Relaxed structures from a DFT study of interstitial B in Mg3CdTe4 (P-43m)

They can include metastable forms and reference structures, such as a clean host or a free molecule. Learned potentials proposed many of the starting structures, and made any amorphous part.

A periodic cell (BCd12Mg36Te48, atomic moments summing to 0.5 μB), relaxed in r2SCAN+rVV10 with forces of up to 0.10 eV/Å left:
97
Lattice="6.4584 12.9167 6.4584 6.4584 6.4584 -12.9167 -6.4584 12.9167 -6.4584" pbc="T T T"
Cd 0.015 19.357 -19.352
Te 1.646 20.996 -17.695
Mg 3.095 19.31 -16.017
Te 4.802 20.933 -14.52
Te 4.866 27.491 -14.5
Te 1.501 17.571 -14.31
B -0.695 18.056 -13.634
Cd -0.134 20.276 -13.076
Mg 3.314 22.635 -12.902
Mg 3.293 15.998 -12.808
Te 4.869 11.355 -11.43
Te -1.368 17.581 -11.431
Te 1.679 14.397 -11.252
Te 4.876 17.674 -11.265
Te 4.903 24.177 -11.259
Te 1.723 21.08 -11.21
Mg 6.545 9.889 -9.817
Mg 3.271 19.283 -9.672
Mg 6.498 22.544 -9.663
Mg 3.249 25.749 -9.674
Mg 6.455 28.941 -9.666
Mg -3.196 12.843 -9.649
Mg 3.288 12.809 -9.646
Mg 0.127 16.004 -9.638
Mg 6.528 16.109 -9.644
Mg 0.031 22.639 -9.621
Mg 4.181 5.862 -8.743
Te 4.578 8.62 -8.356
Te 1.504 11.349 -8.068
Te 8.167 11.306 -8.07
Te 4.854 14.507 -8.083
Te -1.662 14.566 -8.074
Te 1.675 17.679 -8.063
Te 4.833 20.96 -8.094
Te 8.137 24.121 -8.068
Te 4.846 27.337 -8.068
Te 8.109 17.732 -8.042
Te 1.661 24.182 -8.021
Mg 3.26 28.952 -6.461
Cd 0.027 6.433 -6.436
Mg -3.188 9.638 -6.421
Mg 3.115 9.885 -6.392
Cd 6.506 12.921 -6.435
Cd -0.09 12.953 -6.372
Mg 3.287 16.107 -6.412
Mg -3.225 16.154 -6.423
Mg 9.715 16.169 -6.393
Cd 0.037 19.328 -6.435
Cd 6.559 19.484 -6.364
Mg 3.258 22.542 -6.43
Mg 9.654 22.485 -6.373
Cd 6.464 25.698 -6.434
Te 1.698 8.076 -4.828
Te 4.866 11.307 -4.778
Te 1.654 14.526 -4.787
Te 8.15 14.521 -4.782
Te -1.604 17.709 -4.787
Te 4.886 17.727 -4.819
Te 11.364 17.71 -4.766
Te 1.667 20.95 -4.789
Te 4.842 24.105 -4.768
Te -1.696 11.282 -4.719
Te 8.273 20.86 -4.646
Mg 3.381 6.399 -3.375
Mg 6.553 22.471 -3.268
Mg 0.051 3.189 -3.198
Mg -3.189 6.382 -3.193
Mg 0.057 9.694 -3.237
Mg 3.276 12.937 -3.174
Mg 0.002 16.087 -3.185
Mg 6.539 16.166 -3.214
Mg 3.27 19.301 -3.2
Mg -3.149 19.4 -3.199
Mg 0.053 22.58 -3.206
Te 1.754 4.835 -1.712
Te 4.874 8.022 -1.667
Te -1.598 8.104 -1.68
Te 1.689 11.259 -1.619
Te 4.879 14.576 -1.613
Te 1.645 17.687 -1.604
Te 8.156 17.71 -1.555
Te 4.85 20.967 -1.612
Te 1.667 24.16 -1.58
Cd 0.105 6.502 -0.103
Mg 3.294 9.642 -0.012
Cd 0.036 12.875 0.022
Cd 6.474 12.93 0.037
Mg 3.259 16.121 0.039
Cd 0.05 19.375 0.013
Te 1.696 8.073 1.636
Te 4.87 11.238 1.641
Te 1.679 14.494 1.655
Te 8.143 14.495 1.694
Te 4.876 17.697 1.666
Te 1.703 20.949 1.677
Mg 3.273 12.855 3.264
Te 4.855 14.531 4.841

A periodic cell (BCd6Mg18Te24, atomic moments summing to 0.5 μB), relaxed in r2SCAN+rVV10 with forces of up to 0.11 eV/Å left:
49
Lattice="6.4584 -6.4584 6.4584 6.4584 -6.4584 -6.4584 6.4584 12.9167 0" pbc="T T T"
Te 11.208 4.815 -4.899
Te 8.079 -4.773 -4.826
Mg 9.656 -6.472 -3.294
Mg 6.377 -3.241 -3.264
Mg 9.594 -0.073 -3.331
Mg 12.845 3.193 -3.308
Mg 9.859 6.238 -2.964
Te 14.55 -1.784 -1.819
Te 11.155 1.604 -1.803
Te 11.241 -4.865 -1.688
Te 8.055 -1.69 -1.684
Te 4.816 1.608 -1.697
Te 14.486 4.815 -1.745
Te 8.035 4.714 -1.605
Te 4.932 -4.872 -1.504
Te 1.612 -1.521 -1.523
Cd 13.013 0.054 -0.322
Mg 16.069 3.147 -0.194
Cd 12.886 -6.506 -0.086
Cd 6.444 -0.036 -0.077
Mg 3.203 3.198 -0.083
Mg 16.044 -3.277 -0.032
Mg 9.735 -3.2 -0.044
Mg 9.676 3.117 -0.023
Cd 6.444 6.419 -0.009
Mg 9.67 9.667 -0.011
Cd 12.866 -12.818 0.061
Cd 6.598 -6.494 0.075
B 14.447 1.518 0.493
Te 11.243 -8.148 1.501
Te 11.386 -1.555 1.482
Te 14.466 -4.87 1.579
Te 8.184 -4.807 1.636
Te 4.812 -1.644 1.593
Te 8.08 1.538 1.587
Te 4.781 4.771 1.574
Te 11.305 4.758 1.561
Te 8.072 8.063 1.602
Te 14.983 2.045 2.485
Mg 12.86 -3.232 3.136
Mg 9.721 -0.075 3.136
Mg 6.399 3.122 3.118
Mg 9.674 6.388 3.145
Mg 9.71 -6.526 3.187
Mg 6.46 -3.247 3.16
Mg 12.723 3.392 3.49
Te 8.092 -1.66 4.744
Te 11.291 8.034 4.711
Te 11.207 1.559 4.851

A periodic cell (BCd12Mg36Te48, atomic moments summing to 0.5 μB), relaxed in r2SCAN+rVV10:
97
Lattice="6.4584 12.9167 6.4584 6.4584 6.4584 -12.9167 -6.4584 12.9167 -6.4584" pbc="T T T"
Mg 3.22 12.925 -16.099
Te 1.626 17.756 -14.556
Te 4.829 14.566 -14.532
Cd 6.466 12.932 -12.894
Mg -3.199 16.168 -12.861
Mg 3.229 16.171 -12.922
Cd 0.022 19.403 -12.9
Mg 3.221 22.602 -12.924
Cd 0.084 12.876 -12.807
Te 4.821 11.262 -11.306
Te 1.673 14.581 -11.253
Te 8.105 14.558 -11.259
Te 4.838 17.764 -11.306
Te 1.655 21.024 -11.259
Te 4.811 24.218 -11.277
Te -1.602 17.772 -11.245
Te 8.078 21.013 -11.248
Te 8.102 27.483 -11.248
Mg 6.435 9.601 -9.766
Mg -3.213 12.916 -9.671
Mg 3.208 12.87 -9.711
Mg 6.436 16.149 -9.692
Mg 0.025 16.16 -9.667
Mg 3.252 19.371 -9.684
Mg 9.685 19.374 -9.681
Mg 6.442 22.607 -9.676
Mg 6.435 29.086 -9.692
Mg 0.009 9.666 -9.635
Mg 3.421 25.68 -9.389
Te 8.118 11.138 -8.229
Te 4.732 14.571 -8.18
Te 4.822 8.082 -8.093
Te 1.642 11.273 -8.065
Te -1.618 14.561 -8.096
Te 1.664 17.752 -8.08
Te 8.046 17.777 -8.105
Te 4.821 21.014 -8.072
Te 8.091 24.178 -8.07
Te 1.612 24.15 -8.002
Te 4.955 27.481 -7.945
Cd 6.564 12.962 -6.726
Mg 9.642 16.105 -6.565
Mg -3.215 16.156 -6.468
Cd 0.011 19.397 -6.487
Mg 9.693 22.57 -6.465
Mg -3.233 9.707 -6.435
Mg 3.304 9.74 -6.438
Cd 0.015 12.938 -6.447
Mg 3.24 16.134 -6.449
Cd 6.473 19.41 -6.426
Mg 3.24 22.566 -6.392
Cd -0.003 6.604 -6.305
B 8.012 14.435 -5.926
Te 4.949 11.389 -4.907
Te -4.795 14.52 -4.875
Te 11.262 17.724 -4.881
Te -1.608 17.751 -4.856
Te -1.621 11.297 -4.814
Te 1.649 14.561 -4.803
Te 4.84 17.742 -4.806
Te 1.638 20.977 -4.789
Te 8.113 21.008 -4.782
Te 4.838 24.175 -4.78
Te 1.7 8.196 -4.744
Te 8.533 15.024 -3.948
Mg 6.456 9.731 -3.263
Mg 3.277 12.899 -3.276
Mg 0.006 3.246 -3.209
Mg 3.248 6.475 -3.2
Mg 0 9.735 -3.181
Mg -3.224 12.925 -3.225
Mg 0 16.162 -3.231
Mg -3.221 19.343 -3.236
Mg 9.701 19.337 -3.217
Mg 3.231 19.359 -3.197
Mg 0.017 22.594 -3.219
Mg 6.294 16.368 -2.905
Te -1.604 20.971 -1.654
Te 1.64 4.843 -1.624
Te 4.841 8.136 -1.638
Te 1.676 11.311 -1.627
Te 4.766 14.528 -1.557
Te -1.624 14.564 -1.639
Te 1.636 17.731 -1.606
Te 4.807 21.009 -1.598
Te 1.647 24.192 -1.639
Te 8.1 17.881 -1.45
Mg 3.234 9.692 0.015
Cd 0.018 12.936 -0.017
Cd 0.029 19.395 0.025
Cd -0.001 25.813 -0.008
Cd 6.461 12.932 0.055
Mg 3.208 16.165 0.069
Te 4.827 11.272 1.665
Te 8.11 14.566 1.663
Te 4.827 17.772 1.676
Te 4.834 14.543 4.812

A periodic cell (BCd12Mg36Te48, atomic moments summing to 0.5 μB), relaxed in r2SCAN+rVV10:
97
Lattice="6.4584 12.9167 6.4584 6.4584 6.4584 -12.9167 -6.4584 12.9167 -6.4584" pbc="T T T"
Cd 0.101 19.501 -19.241
Te 1.471 21.188 -17.518
Mg 3.097 19.455 -16.155
Mg 0.01 16.108 -16.117
Te 4.816 14.507 -14.552
Te 4.781 21.056 -14.587
Te 1.725 17.619 -14.527
Mg 3.195 22.632 -12.936
Cd 6.445 25.851 -12.906
Cd 0.084 12.928 -12.809
Mg 3.246 16.023 -12.822
Cd 0.112 19.15 -12.828
Te 4.778 11.309 -11.344
Te 8.068 14.601 -11.302
Te 4.79 17.797 -11.313
Te 1.6 21.02 -11.316
Te 8.082 21.011 -11.286
Te 4.808 24.2 -11.287
Te -1.64 17.649 -11.214
Te 1.727 14.448 -11.085
Mg 0.052 9.656 -9.673
Mg 9.629 12.922 -9.723
Mg 6.491 16.284 -9.733
Mg 3.205 19.412 -9.683
Mg 6.448 22.61 -9.698
Mg 9.68 25.783 -9.684
Mg 0.012 16.077 -9.62
Mg 3.257 25.822 -9.647
Mg 3.459 12.828 -9.431
Mg 5.636 10.219 -8.946
Te 1.547 24.172 -8.188
Te 4.898 7.67 -8.119
Te 8.044 11.333 -8.068
Te -1.705 14.545 -8.051
Te 4.885 14.785 -8.058
Te 1.587 17.805 -8.093
Te 8.119 17.798 -8.071
Te 4.811 21.033 -8.088
Te 8.067 24.184 -8.076
Te 4.867 27.423 -8.03
Te 1.613 11.274 -7.846
B 3.985 11.252 -7.508
Mg 3.26 9.182 -6.569
Cd 6.593 13.163 -6.506
Mg 9.715 16.15 -6.488
Cd -0.043 19.47 -6.484
Mg 3.198 22.641 -6.486
Mg 9.692 22.588 -6.478
Mg -3.259 9.715 -6.444
Mg 3.214 16.28 -6.437
Cd 6.461 19.421 -6.445
Mg 3.229 29.016 -6.444
Cd -0.115 13.007 -6.32
Mg -3.34 16.054 -6.331
Te 4.635 11.431 -5.161
Te 11.35 17.677 -4.872
Te -1.681 17.79 -4.879
Te 1.572 8.029 -4.751
Te -1.715 11.306 -4.759
Te 1.594 14.672 -4.832
Te 4.828 17.812 -4.782
Te 8.144 20.993 -4.79
Te 1.615 21.065 -4.827
Te 4.847 24.172 -4.793
Te 8.164 14.637 -4.729
Mg 6.345 9.738 -3.425
Mg 3.119 12.955 -3.303
Mg 9.655 19.183 -3.299
Mg 3.219 6.393 -3.196
Mg -0.061 9.705 -3.212
Mg -0.061 16.243 -3.23
Mg 6.407 16.152 -3.205
Mg 3.209 19.441 -3.214
Mg -0.028 22.634 -3.205
Mg 3.217 25.789 -3.205
Te 4.79 8.165 -1.723
Te 1.601 11.31 -1.667
Te 4.776 14.499 -1.683
Te -1.659 20.983 -1.663
Te 1.64 4.763 -1.608
Te 8.05 17.689 -1.592
Te 1.631 17.775 -1.637
Te 4.831 21.047 -1.608
Te 1.591 24.223 -1.593
Cd 0.027 6.444 -0.008
Mg 3.203 9.714 -0.034
Cd 6.441 12.902 -0.026
Cd -0.039 12.971 -0.038
Mg 3.2 16.12 -0.037
Cd 6.409 19.343 0.016
Te 4.804 11.281 1.616
Te 8.084 14.497 1.63
Te 4.8 17.679 1.628
Te 1.648 20.988 1.644
Mg 3.251 12.942 3.224
Mg 6.459 16.109 3.234
Te 4.846 14.527 4.845

A periodic cell (BCd6Mg18Te24, charge +2, atomic moments summing to 0.5 μB), relaxed in r2SCAN+rVV10 with forces of up to 0.13 eV/Å left:
49
Lattice="6.4584 -6.4584 6.4584 6.4584 -6.4584 -6.4584 6.4584 12.9167 0" pbc="T T T"
Te 11.294 4.871 -4.768
Te 8.267 -4.646 -4.674
Te 11.112 -1.806 -4.674
Mg 9.711 -6.623 -3.258
Mg 6.274 -3.216 -3.254
B 9.693 -3.235 -3.251
Mg 9.659 0.166 -3.258
Mg 12.912 3.231 -3.222
Mg 9.627 6.456 -3.197
Te 11.13 -4.656 -1.814
Te 8.252 -1.806 -1.81
Te 4.865 1.579 -1.689
Te 11.306 -11.243 -1.577
Te 1.657 -1.626 -1.576
Te 14.583 -1.6 -1.628
Te 11.287 1.65 -1.632
Te 8.067 4.788 -1.582
Te 14.541 4.809 -1.633
Te 11.254 8.062 -1.621
Mg 3.233 3.231 -0.191
Cd 12.958 -6.484 0.023
Mg 16.183 -3.154 0.011
Cd 6.439 -0.001 0.013
Cd 12.932 0.025 -0.013
Mg 16.088 3.208 0.016
Mg 9.743 3.255 0.015
Cd 12.905 6.433 -0.008
Cd 6.511 6.502 -0.025
Mg 9.651 9.615 0.012
Mg 9.691 -3.231 0.158
Te 11.223 -8.036 1.573
Te 8.062 -4.854 1.643
Te 14.514 -4.749 1.573
Te 4.858 -1.705 1.572
Te 11.313 -1.603 1.643
Te 8.15 1.581 1.569
Te 14.52 1.638 1.671
Te 11.309 4.825 1.672
Te 8.075 8.055 1.69
Mg 9.646 -6.468 3.23
Mg 6.454 -3.258 3.224
Mg 12.913 -3.202 3.228
Mg 9.732 0.018 3.226
Mg 6.644 3.219 3.201
Mg 12.915 3.231 3.287
Mg 9.745 6.47 3.258
Te 8.058 -1.588 4.756
Te 11.264 1.627 4.886
Cd 12.866 6.41 6.431

A periodic cell (BCd6Mg18Te24, charge +1), relaxed in r2SCAN+rVV10 with forces of up to 0.13 eV/Å left:
49
Lattice="6.4584 -6.4584 6.4584 6.4584 -6.4584 -6.4584 6.4584 12.9167 0" pbc="T T T"
Cd 6.442 -6.372 -6.41
Te 11.255 4.798 -4.92
Te 8.109 -4.802 -4.837
Mg 9.656 -6.512 -3.289
Mg 6.469 -3.241 -3.255
Mg 9.615 -0.06 -3.334
Mg 12.867 3.162 -3.324
Mg 9.928 6.232 -3.005
Te 14.516 -1.746 -1.795
Te 11.182 1.605 -1.778
Te 11.235 -4.882 -1.701
Te 8.077 -1.663 -1.674
Te 4.838 1.621 -1.67
Te 8.037 4.779 -1.682
Te 14.487 4.766 -1.703
Te 4.936 -4.853 -1.552
Te 1.631 -1.546 -1.56
Cd 12.782 -0.146 -0.276
Mg 9.905 -9.489 -0.227
Cd 12.977 -6.42 -0.125
Mg 9.657 -3.284 -0.074
Mg 16.087 -3.265 -0.086
Cd 6.448 -0.039 -0.053
Mg 9.63 3.145 -0.067
Mg 3.216 3.209 -0.079
Cd 6.432 6.423 -0.028
Mg 9.688 9.668 -0.015
Cd 6.557 -6.511 0.063
B 14.045 1.096 1.003
Te 11.242 -1.688 1.53
Te 11.25 4.776 1.544
Te 11.382 -8.021 1.583
Te 8.129 -4.851 1.643
Te 14.531 -4.824 1.567
Te 4.816 -1.662 1.595
Te 8.069 1.579 1.58
Te 4.787 4.791 1.564
Te 8.071 8.066 1.562
Te 15.171 2.247 2.266
Mg 12.87 -3.256 3.131
Mg 9.666 -0.064 3.13
Mg 6.38 3.142 3.121
Mg 9.626 6.404 3.135
Mg 9.722 -6.466 3.215
Mg 6.436 -3.271 3.174
Mg 12.702 3.452 3.447
Te 8.08 -1.678 4.745
Te 11.244 1.566 4.776
Te 11.248 8.016 4.753

A periodic cell (BCd12Mg36Te48, charge +1), relaxed in r2SCAN+rVV10:
97
Lattice="6.4584 12.9167 6.4584 6.4584 6.4584 -12.9167 -6.4584 12.9167 -6.4584" pbc="T T T"
Mg 3.244 12.917 -16.113
Mg 0.07 16.183 -16.095
Te 4.829 14.562 -14.534
Te 1.677 17.783 -14.514
Te 4.824 27.43 -14.542
Mg 3.254 16.16 -12.899
Cd 0.034 19.402 -12.877
Mg 3.214 22.602 -12.932
Cd 0.095 12.865 -12.82
Mg -3.202 16.171 -12.837
Te 4.825 11.273 -11.305
Te 1.662 14.579 -11.259
Te 4.845 17.758 -11.274
Te 8.092 21.008 -11.267
Te 4.834 24.208 -11.297
Te -1.605 17.775 -11.247
Te 1.672 21.031 -11.249
Te 8.126 27.498 -11.243
Mg 6.438 9.634 -9.754
Mg -0.011 9.685 -9.663
Mg -3.209 12.913 -9.677
Mg 3.198 12.87 -9.72
Mg 6.444 16.123 -9.706
Mg 0.017 16.158 -9.668
Mg 3.259 19.379 -9.666
Mg 9.675 19.367 -9.689
Mg 6.459 22.591 -9.684
Mg 3.262 6.498 -9.647
Mg 3.499 25.652 -9.393
Te 8.095 11.199 -8.189
Te 4.752 14.548 -8.167
Te 4.851 8.105 -8.062
Te 1.618 11.279 -8.086
Te -1.624 14.558 -8.098
Te 8.063 17.738 -8.073
Te 1.657 17.752 -8.085
Te 4.842 21.012 -8.069
Te 1.602 24.196 -8.061
Te 8.094 24.185 -8.096
Te 4.946 27.507 -7.959
Cd 6.327 12.766 -6.667
Mg 9.947 16.395 -6.612
Mg 3.195 9.667 -6.467
Cd 0.007 12.939 -6.451
Cd -6.363 12.993 -6.516
Mg 3.22 16.126 -6.468
Mg -3.195 16.172 -6.471
Cd 0.007 19.388 -6.475
Mg 9.701 22.596 -6.474
Mg -3.212 9.714 -6.446
Cd 6.496 19.42 -6.408
Mg 3.231 22.584 -6.442
Cd -0.051 6.556 -6.341
B 7.595 14.024 -5.394
Te 1.638 8.13 -4.761
Te -1.616 11.298 -4.818
Te 4.787 11.251 -4.846
Te -4.764 14.565 -4.842
Te 1.636 14.573 -4.81
Te 4.828 17.747 -4.833
Te -1.606 17.755 -4.831
Te 11.409 17.852 -4.785
Te 1.637 21.002 -4.817
Te 8.125 21.029 -4.786
Te 4.823 24.185 -4.817
Te 8.722 15.188 -4.148
Mg 6.447 9.689 -3.256
Mg 3.22 12.908 -3.261
Mg 0.003 3.241 -3.218
Mg 3.234 6.47 -3.204
Mg -0.005 9.72 -3.193
Mg -3.198 12.933 -3.224
Mg 0.01 16.171 -3.215
Mg 3.217 19.377 -3.218
Mg 0.006 22.585 -3.23
Mg 6.275 16.416 -2.93
Te 1.638 4.828 -1.63
Te 4.831 8.117 -1.633
Te 1.652 11.303 -1.624
Te 4.81 14.523 -1.608
Te -1.619 14.576 -1.63
Te 1.637 17.755 -1.609
Te 4.809 21.01 -1.623
Te 1.646 24.18 -1.65
Te 8.122 17.864 -1.49
Cd 0.01 6.463 0.001
Mg 3.231 9.693 0
Cd 0.005 12.928 -0.005
Mg 3.208 16.146 0.02
Cd 0.055 19.419 0.049
Cd 6.462 12.927 0.067
Te 1.645 8.099 1.637
Te 4.821 11.269 1.657
Te 8.108 14.561 1.662
Te 4.809 17.732 1.65
Mg 3.216 6.434 3.199
Te 4.82 14.54 4.806

A periodic cell (BCd6Mg18Te24, charge -1), relaxed in r2SCAN+rVV10 with forces of up to 0.16 eV/Å left:
49
Lattice="6.4584 -6.4584 6.4584 6.4584 -6.4584 -6.4584 6.4584 12.9167 0" pbc="T T T"
Te 8.056 -4.714 -4.857
Te 11.162 4.836 -4.857
Mg 9.679 -6.398 -3.376
Mg 6.296 -3.257 -3.274
Mg 9.614 -0.052 -3.318
Mg 12.83 3.199 -3.293
Mg 9.748 6.274 -2.936
Te 8.027 -7.989 -1.871
Te 14.509 -1.704 -1.758
Te 11.221 1.547 -1.764
Te 11.28 -4.848 -1.728
Te 8.033 -1.701 -1.722
Te 4.789 1.559 -1.695
Te 8.002 4.658 -1.572
Te 4.956 -4.915 -1.456
Te 1.562 -1.503 -1.471
Mg 16.034 3.136 -0.414
Cd 12.855 -6.516 -0.061
Mg 9.725 -3.223 -0.099
Cd 6.458 -0.049 -0.076
Mg 3.202 3.213 -0.115
Mg 16.02 -3.231 -0.038
Cd 13.079 0.132 0.022
Mg 9.72 3.087 -0.049
Cd 6.448 6.42 0
Mg 9.651 9.645 -0.047
Cd 12.814 -12.8 0.089
Cd 6.613 -6.553 0.097
B 14.579 1.666 0.466
Te 11.195 -8.18 1.441
Te 11.32 -1.629 1.519
Te 14.465 -4.87 1.576
Te 8.233 -4.839 1.607
Te 4.812 -1.654 1.567
Te 8.091 1.543 1.579
Te 11.316 4.706 1.589
Te 4.776 4.76 1.572
Te 8.074 8.059 1.613
Te 15.039 2.083 2.586
Mg 6.522 -3.244 3.09
Mg 9.715 -0.07 3.148
Mg 6.458 3.173 3.127
Mg 9.683 -6.604 3.188
Mg 12.833 -3.275 3.154
Mg 9.686 6.37 3.163
Mg 12.773 3.289 3.494
Te 4.925 -4.885 4.606
Te 8.076 -1.642 4.735
Te 11.172 1.548 4.889

A periodic cell (BCd12Mg36Te48, charge -1), relaxed in r2SCAN+rVV10:
97
Lattice="6.4584 12.9167 6.4584 6.4584 6.4584 -12.9167 -6.4584 12.9167 -6.4584" pbc="T T T"
Mg 3.204 12.945 -16.101
Mg 3.222 19.4 -16.138
Mg 3.215 25.802 -16.108
Te 1.602 17.76 -14.576
Te 4.818 14.573 -14.526
Te 4.819 21.032 -14.542
Cd 6.461 12.937 -12.884
Mg -3.194 16.169 -12.917
Mg 3.207 16.188 -12.929
Cd 0.02 19.415 -12.9
Cd 6.453 19.404 -12.905
Mg 3.207 22.642 -12.926
Cd 6.449 25.882 -12.892
Cd 0.132 12.886 -12.767
Te 4.829 11.267 -11.287
Te -1.605 17.769 -11.254
Te 4.822 17.754 -11.294
Te 1.656 21.029 -11.258
Te 8.054 21.085 -11.282
Te 4.784 24.257 -11.263
Te 8.09 27.503 -11.256
Te 1.713 14.593 -11.209
Te 8.099 14.56 -11.245
Mg 6.471 9.639 -9.722
Mg -3.199 12.94 -9.689
Mg 3.276 12.909 -9.655
Mg 6.434 16.145 -9.651
Mg 0.034 16.18 -9.663
Mg 3.247 19.377 -9.679
Mg 6.422 22.647 -9.675
Mg 6.377 29.085 -9.712
Mg 0.029 9.667 -9.63
Mg 3.336 25.74 -9.385
Te 8.058 17.899 -8.23
Te 4.818 8.076 -8.111
Te 8.071 11.208 -8.146
Te 1.656 11.287 -8.065
Te 4.809 14.549 -8.088
Te -1.608 14.57 -8.096
Te 1.671 17.757 -8.059
Te 4.845 21.003 -8.08
Te 8.104 24.182 -8.062
Te 1.607 24.117 -7.99
Te 5.001 27.449 -7.916
Mg 9.609 16.094 -6.768
Mg -3.217 16.156 -6.471
Cd 12.898 19.349 -6.454
Cd 0.009 19.383 -6.451
Mg 9.71 22.575 -6.463
Mg -3.244 9.727 -6.443
Mg 3.293 9.717 -6.443
Cd 0.027 12.943 -6.442
Cd 6.657 13.045 -6.362
Mg 3.273 16.134 -6.446
Cd 6.497 19.384 -6.425
Mg 3.284 22.568 -6.41
Cd -0.008 6.627 -6.287
B 8.159 14.59 -5.944
Te 11.222 17.692 -4.951
Te -4.805 14.534 -4.874
Te -1.627 11.312 -4.812
Te 4.887 11.326 -4.846
Te 1.65 14.569 -4.799
Te -1.631 17.744 -4.836
Te 4.885 17.719 -4.785
Te 1.7 20.967 -4.818
Te 8.124 21.011 -4.786
Te 4.861 24.18 -4.771
Te 1.688 8.21 -4.718
Te 8.607 15.098 -3.838
Mg 0.093 22.619 -3.283
Mg 0.019 3.264 -3.233
Mg 3.252 6.475 -3.202
Mg 6.442 9.701 -3.235
Mg -0.015 9.752 -3.167
Mg 3.251 12.891 -3.249
Mg -0.006 16.16 -3.223
Mg 3.267 19.345 -3.201
Mg 9.702 19.3 -3.24
Mg 6.356 16.286 -2.895
Te -1.509 20.987 -1.767
Te 1.663 24.226 -1.652
Te 1.638 4.852 -1.627
Te 4.832 8.113 -1.605
Te 1.652 11.314 -1.593
Te 1.616 17.764 -1.619
Te 4.807 21.028 -1.592
Te 4.729 14.532 -1.537
Te 8.084 17.927 -1.427
Mg 3.234 9.698 0.038
Cd 6.471 12.943 0.019
Mg 3.194 16.213 0.044
Te 4.847 11.295 1.649
Te 8.119 14.581 1.637
Te 4.813 17.789 1.679
Mg 3.253 13.011 3.16
Te 4.857 14.572 4.801

A periodic cell (BCd6Mg18Te24, charge -2, atomic moments summing to 0.4 μB), relaxed in r2SCAN+rVV10 with forces of up to 0.12 eV/Å left:
49
Lattice="6.4584 -6.4584 6.4584 6.4584 -6.4584 -6.4584 6.4584 12.9167 0" pbc="T T T"
Te 8.016 -4.741 -4.924
Te 11.255 4.748 -4.93
Mg 9.698 -6.423 -3.487
Mg 12.892 3.138 -3.376
Mg 6.214 -3.356 -3.276
Mg 9.631 -0.017 -3.318
Mg 10.116 6.014 -2.731
Te 8.086 -8.038 -1.956
Te 11.235 -4.831 -1.773
Te 8.015 -1.697 -1.772
Te 11.258 1.571 -1.751
Te 4.848 1.613 -1.669
Te 17.585 1.715 -1.659
Te 14.418 -1.535 -1.609
Te 8.008 4.611 -1.617
Te 5.265 -5.051 -1.273
Mg 9.578 9.483 -0.471
Mg 16.105 -3.22 -0.189
Cd 12.849 -6.477 -0.105
Mg 9.636 -3.254 -0.098
Cd 19.254 0.095 -0.056
Mg 3.172 3.237 -0.131
Cd 6.438 6.436 -0.109
Cd 6.458 -0.086 -0.043
Mg 9.666 3.05 -0.04
Mg 15.765 3.278 -0.038
Cd 13.091 0.448 0.347
Cd 13.258 6.05 0.271
B 14.211 2.18 1.129
Te 4.693 -1.754 1.398
Te 11.226 -8.081 1.505
Te 14.536 -4.846 1.478
Te 11.278 -1.638 1.467
Te 4.777 4.802 1.535
Te 8.108 8.055 1.474
Te 8.045 1.548 1.648
Te 11.128 4.76 1.61
Te 8.188 -4.85 1.696
Te 15.571 1.858 2.882
Mg 12.978 3.111 2.893
Mg 6.32 -3.286 3.098
Mg 12.856 -3.272 3.062
Mg 9.719 -0.092 3.16
Mg 6.462 3.286 3.19
Mg 9.607 6.453 3.22
Mg 9.71 -6.541 3.268
Te 8.004 -1.671 4.685
Te 11.303 1.616 4.686
Te 14.35 4.909 4.766
